DFT results

Formula & Space group & System & Functional & Remark & Result & expt. \\
\hline
ReMoS$_4$ & P$\bar{6}$m2, no. 187 & - & MACE-MPA-0 (machine-learned potential) & doubtful: it includes the strain energy of another functional's geometry & energy of formation -0.6 eV/atom & - \\
zinc blende AlP & F$\bar{4}$3m, no. 216 & - & PBEsol & - & calculated smallest direct gap 3.149 eV & smallest direct gap = 3.63 eV (zincblende, 4 K, optical) \\
WAs$_2$O$_7$ & P2$_1$/c, no. 14 & +2.4% (010) biaxial strain, out-of-plane dimension fixed & PBE & - & calculated band gap 2.8 eV & - \\
ordered Hf$_{0.5}$Zr$_{0.5}$SiO$_4$ & C2/m, no. 12 & - & PBEsol & doubtful & hole mass (harmonic mean over directions) 2.491 m_e & - \\